{"compound": "niobium trialuminide (NbAl3)", "space_group": "I4/mmm, No. 139", "system": "cleavage fracture on (001) planes, D022 structure, cut between atomic planes 2.14 Å apart, with Al outermost on one side and Nb and Al on the other", "method": "RPBE on rescaled r²SCAN geometries", "remark": "not checked against measurements; may depend on the slab's thickness", "relaxed work of separation (both faces together, in the 1×1 cell) [J/m²]": 3.84}
{"compound": "AlAu2Ti", "space_group": "Fm-3m, No. 225", "system": "r2SCAN-optimized geometry", "method": "r2SCAN meta-GGA", "remark": "the lattice has imaginary phonons at 295 K in one or more functionals", "product ρλ of resistivity and mean free path (constant mean free path) [×10⁻¹⁶ Ω m²]": 13.4}
{"compound": "In(acac)3 adsorbed on bare β-Ga2O3(010)", "system": "associative (non-dissociative) adsorption at 0.49 nm⁻²", "method": "rev-vdW-DF2//r²SCAN+rVV10", "remark": "not checked against measurements; partly dissociated, with a bond stretched by over 18%; the surface is metastable, as it has a lower form", "adsorption energy (negative if bound) [eV]": -4.64}
{"compound": "first transition state in the aqueous cleavage of the Al-O bond of Al(OH)2(H2O)-OSi(OH)3 (a cluster model of a silicate of Al) by HF with H3O⁺", "system": "3 further explicit waters, etchant at 1 mol/L, its parts already together, a path on which the metal first binds the new group; at this point: Al-F forms and H transfer", "method": "ωB97M-V/SMD//B3LYP-D4", "Al-O Wiberg bond order (bond to the leaving group)": 0.59, "intrinsic atomic orbital charge on the central Al [e]": 1.56, "intrinsic atomic orbital charge on the leaving O [e]": -1.06, "Al-F Wiberg bond order (forming bond)": 0.14}